First-principles data

## BiAu3 [R-3m]
r2SCAN results
average net Bader charge per Au atom: -0.21 e
average net Bader charge per Bi atom: 0.62 e

## In3Zr [Pm-3m]
r2SCAN results
average net Bader charge per Zr atom: 1.16 e
average net Bader charge per In atom: -0.39 e

## CrCoIr2 [Pmm2]
r2SCAN results
average net Bader charge per Cr atom: 0.99 e
average net Bader charge per Co atom: 0.39 e
average net Bader charge per Ir atom: -0.69 e

## Cs4AtCl3 [Cmmm]
r²SCAN+rVV10 results
average net Bader charge per Cs atom: 0.84 e
average net Bader charge per At atom: -0.76 e
average net Bader charge per Cl atom: -0.86 e

## CaMgIn3 [I-4m2]
r2SCAN results
average net Bader charge per Ca atom: 1.41 e
average net Bader charge per Mg atom: 1.45 e
average net Bader charge per In atom: -0.95 e

## AlGaCa3Ge2 [Imm2]
r2SCAN results
average net Bader charge per Ca atom: 1.37 e
average net Bader charge per Ga atom: -1.12 e
average net Bader charge per Al atom: 0.92 e
average net Bader charge per Ge atom: -1.95 e

## La4Pd3Bi8 [P-4m2]
r²SCAN+rVV10 results
average net Bader charge per La atom: 1.49 e
average net Bader charge per Pd atom: -0.69 e
average net Bader charge per Bi atom: -0.49 e

## NH4Be2BO3F2 [R3]
r²SCAN+rVV10 results
average net Bader charge per N atom: -1.15 e
average net Bader charge per H atom: 0.50 e
average net Bader charge per Be atom: 1.77 e
average net Bader charge per B atom: 2.43 e
average net Bader charge per O atom: -1.69 e
average net Bader charge per F atom: -0.88 e

## Sn3In2F8 [C2/c]
r²SCAN+rVV10 results
average net Bader charge per In atom: 0.91 e
average net Bader charge per Sn atom: 1.54 e
average net Bader charge per F atom: -0.80 e

## SnNaKS2 [C2/m]
r²SCAN+rVV10 results
average net Bader charge per K atom: 0.79 e
average net Bader charge per Na atom: 0.86 e
average net Bader charge per Sn atom: 0.74 e
average net Bader charge per S atom: -1.20 e

## Ga2MgBiO6 [C2/c]
r2SCAN results
average net Bader charge per Bi atom: 2.18 e
average net Bader charge per Mg atom: 1.77 e
average net Bader charge per Ga atom: 1.93 e
average net Bader charge per O atom: -1.30 e

## MoSrBa2O6 [P21/c]
r2SCAN results
average net Bader charge per Ba atom: 1.60 e
average net Bader charge per Sr atom: 1.58 e
average net Bader charge per Mo atom: 2.89 e
average net Bader charge per O atom: -1.28 e

## BaTe3O7 [P21/c]
r2SCAN results
average net Bader charge per Ba atom: 1.71 e
average net Bader charge per Te atom: 2.34 e
average net Bader charge per O atom: -1.25 e

## Pd2SnSb [Pbcm]
r2SCAN results
average net Bader charge per Pd atom: -0.52 e
average net Bader charge per Sn atom: 0.64 e
average net Bader charge per Sb atom: 0.40 e

## Bi3Mg7N2 [Cmmm]
r²SCAN+rVV10 results
average net Bader charge per Mg atom: 1.63 e
average net Bader charge per Bi atom: -2.08 e
average net Bader charge per N atom: -2.57 e

## Au2BaSi [Pm]
r2SCAN results
average net Bader charge per Ba atom: 1.42 e
average net Bader charge per Au atom: -0.95 e
average net Bader charge per Si atom: 0.47 e

## ScBiO3 [R3m]
r2SCAN results
average net Bader charge per Bi atom: 1.85 e
average net Bader charge per Sc atom: 2.10 e
average net Bader charge per O atom: -1.32 e

## In7Ag5Ba [Imm2]
r2SCAN results
average net Bader charge per Ba atom: 1.17 e
average net Bader charge per Ag atom: -0.31 e
average net Bader charge per In atom: 0.05 e

## PaAcSr2Sb4 [P2/m]
r²SCAN+rVV10 results
average net Bader charge per Sr atom: 1.42 e
average net Bader charge per Ac atom: 1.74 e
average net Bader charge per Pa atom: 1.73 e
average net Bader charge per Sb atom: -1.58 e

## Ag6PdCa2 [C2/m]
r2SCAN results
average net Bader charge per Ca atom: 1.36 e
average net Bader charge per Pd atom: -0.88 e
average net Bader charge per Ag atom: -0.31 e

## Ni(UO2)2(PO4)2·12H2O [P-1]
r²SCAN+U+rVV10 results
average net Bader charge per Ni atom: 1.42 e
average net Bader charge per U atom: 3.11 e
average net Bader charge per H atom: 0.64 e
average net Bader charge per P atom: 3.88 e
average net Bader charge per O atom: -1.28 e

## Mg4Au3Zn [P4/mmm]
r2SCAN results
average net Bader charge per Mg atom: 1.60 e
average net Bader charge per Au atom: -1.72 e
average net Bader charge per Zn atom: -1.26 e

## Ta2PaLiO8 [C2/m]
r2SCAN results
average net Bader charge per Li atom: 0.92 e
average net Bader charge per Pa atom: 3.03 e
average net Bader charge per Ta atom: 3.02 e
average net Bader charge per O atom: -1.25 e

## BiGdO4 [C2/c]
r2SCAN results
average net Bader charge per Gd atom: 2.23 e
average net Bader charge per Bi atom: 2.56 e
average net Bader charge per O atom: -1.20 e